DFT results

DFT (PBE) gives AlGa3P4 (P-43m, #215) a formation energy of -0.5 eV/atom.
RPBE gives Ni4SiGe (P-6m2, #187) a formation energy of -0.3 eV/atom.
DFT (PBEsol) gives Al5P2As3 (R3m, #160) a formation energy of -0.5 eV/atom.
DFT (PBE) gives MoPdSi2 (P2_1, #4) (remark: doubtful: it includes the strain energy of another functional's geometry) a formation energy of -0.4 eV/atom.
vdW-DF-C09 gives Fe9PtPd2 (P4/mmm, #123) (remark: doubtful: it includes the strain energy of another functional's geometry) a formation energy of 0.1 eV/atom.
DFT (PBEsol) gives NdYLu2O6 (R32) a formation energy of -3.6 eV/atom.
DFT (PBE) predicts that IrCo3 (R-3m) has a formation energy of 0.1 eV/atom.
MACE-MPA-0 (machine-learned potential) gives CaRu2PAs (I4mm, #107) a formation energy of -0.8 eV/atom.
PET-OMat-S (machine-learned potential) gives ZrSiC2 (P3m1, #156) (P3m1 site ordering, fraction of unlike pairs = 12%) a formation energy of -0.1 eV/atom.
SevenNet-l3i5 (machine-learned potential) gives MgY4ScOs2 (R-3m, #166) a formation energy of -0.1 eV/atom.
PET-OMAD-S (machine-learned potential) predicts that AgCuAl3 (Cm, #8) has a formation energy of -0.1 eV/atom.
DFT (PBE) predicts that Sc2NiSe4 (Fd-3m) (remark: not the ground state) has a formation energy of -1.2 eV/atom.
DFT (PBE) predicts that Ge2TiO6 (I4/mmm) (remark: doubtful: it includes the strain energy of another functional's geometry) has a formation energy of -1.5 eV/atom.
PBE+rVV10L predicts that PdNi3Ge2Si2 (Pm, #6) has a formation energy of -0.4 eV/atom.
SevenNet-l3i5 (machine-learned potential) gives Nd3Tl (Pm-3m, #221) a formation energy of -0.2 eV/atom.
DFT (PBEsol) gives TiMnGa2 (Cmmm, #65) a formation energy of -0.3 eV/atom.
WC predicts that Cs2Al2Br3F3 (R3m, #160) (remark: doubtful: it includes the strain energy of another functional's geometry) has a formation energy of -2.2 eV/atom.
DFT (PBE) gives BaCuP (P6_3/mmc, #194) (remark: doubtful: it includes the strain energy of another functional's geometry) a formation energy of -0.7 eV/atom.
PBE+D3(BJ) gives AgCu4As3S4 (Pm, #6) (remark: doubtful: it includes the strain energy of another functional's geometry) a formation energy of -0.1 eV/atom.
DFT (PBE) predicts that VCrSi4 (P2) has a formation energy of -0.4 eV/atom.
DFT (PBEsol) predicts that Ce2ZrSe6 (P-3m1, #164) has a formation energy of -1.4 eV/atom.
DFT (PBEsol) predicts that BaLaNi2O6 (P4/mmm) (remark: doubtful: it includes the strain energy of another functional's geometry) has a formation energy of -1.9 eV/atom.
DFT (PBE) predicts that Sr2FeH6 (Fm-3m, #225) has a formation energy of -0.5 eV/atom.
MACE-MPA-0 (machine-learned potential) predicts that GaB5N5Sb (P3m1, #156) (remark: doubtful: it includes the strain energy of another functional's geometry) has a formation energy of -0.2 eV/atom.
DFT (PBEsol) gives PdNi3SiGe3 (Pm) a formation energy of -0.4 eV/atom.
PBE+rVV10L predicts that AlB2Sb3 (Fmm2, #42) (remark: doubtful: it includes the strain energy of another functional's geometry) has a formation energy of 0.8 eV/atom.
DFT (PBE) predicts that Co2Ag2AlP (P3m1, #156) has a formation energy of 0.0 eV/atom.
r2SCAN meta-GGA predicts that Cs4TiSnCl12 (P4/mmm, #123) (remark: doubtful: it includes the strain energy of another functional's geometry) has a formation energy of -2.0 eV/atom.
DFT (PBE) gives Ta6Mn16Si7 (R-3m, #166) a formation energy of -0.4 eV/atom.
r2SCAN meta-GGA predicts that GeSi9 (R3m, #160) has a formation energy of 0.0 eV/atom.
DFT (PBE) gives Ge4S5Se3 (Pm, #6) (remark: doubtful: it includes the strain energy of another functional's geometry) a formation energy of -0.2 eV/atom.
TPSS predicts that SnSi5C6 (P3m1, #156) (remark: doubtful: it includes the strain energy of another functional's geometry) has a formation energy of -0.1 eV/atom.